With PBE, we obtain for the (010) surface of Hg2SSe in Cm (8.5 Å film) (remark: doubtful: it includes the strain energy of another functional's geometry) a surface energy of 0.10 J/m2.